DD-r2SCAN run on w-aluminium nitride, (C_N + Vac_Al) complex, spin state with total moment 0 μB for defect charge +2 and 1 μB for defect charge +1 (remark: it has rearranged away from the named sites; the same atoms are lower as another defect; one charge is never the lowest (negative U); an unsure charge correction; such values missed their lab check) finished: relaxation energy (charge +2, from the geometry of charge +1) = 1.26 eV, Huang Rhys factor (charge +2, from the geometry of charge +1) = 16, effective phonon energy (charge +2, along the +2/+1 configuration coordinate) = 74 meV, relaxation energy (charge +1, from the geometry of charge +2) = 1.22 eV, Huang Rhys factor (charge +1, from the geometry of charge +2) = 16, effective phonon energy (charge +1, along the +2/+1 configuration coordinate) = 70 meV
DD-r2SCAN run on monoclinic hafnium dioxide, (N_O + Ta_Hf) complex, oxygen site having 4 hafnium neighbours, mean distance 2.20 Å, excess of spin-up over spin-down worth 1 μB at charge -1 and 2 μB at charge -2 (remark: the pair isn't bound at some charges; such values missed their lab check) finished: relaxation energy (charge -1, from the geometry of charge -2) = 0.82 eV, Huang Rhys factor (charge -1, from the geometry of charge -2) = 14, effective phonon energy (charge -1, along the -1/-2 configuration coordinate) = 52 meV, relaxation energy (charge -2, from the geometry of charge -1) = 0.74 eV, Huang Rhys factor (charge -2, from the geometry of charge -1) = 13, effective phonon energy (charge -2, along the -1/-2 configuration coordinate) = 48 meV